Calculated properties

With rev-vdW-DF2, we obtain for the band of the Si-H stretch of SiH bonded to three Si (one mode per cell) beside the reacting site before the step SiH3CH3(g) → SiH2CH3* + H* (at two bonded surface atoms (bare Si and bare Si)) on otherwise H-covered Si(110) (1.3 nm² cell) a wave number (harmonic) of 2082 cm-1.